[r2SCAN] half-Heusler HfPdSn: high-frequency edge of the phonon DOS = 206 cm-1, highest zone-center longitudinal optical phonon frequency = 206 cm-1, average phonon wavenumber = 141 cm-1, Debye temperature ΘD based on the mean phonon frequency ⟨ω⟩ = 270 K, largest phonon band gap = 0 cm-1, energy of zero-point lattice vibrations = 26.2 meV/atom
[HSE06+SOC] Ca2VO3(AsO4) in Cm, electrons (remark: The electrons are so heavy that they may hop rather than move in bands, which the calculation assumes): thermopower S with 1e+18 carriers/cm³ at 300 K = -809 μV K⁻¹, thermopower S with 1e+19 carriers/cm³ at 300 K = -611 μV K⁻¹, thermopower S with 1e+20 carriers/cm³ at 300 K = -413 μV K⁻¹, thermopower S with 1e+21 carriers/cm³ at 300 K = -218 μV K⁻¹